Calculated properties

gaseous SnCl2(OH2) was studied in PBE0-D3(BJ), where its central-atom-to-ligand Sn-Cl distance equals 2.418 Å, its central-atom-to-ligand Sn-O distance equals 2.382 Å, its q(Sn) of the central atom, IAO equals 0.79 e and its Q_Bader of the central Sn equals 1.26 e.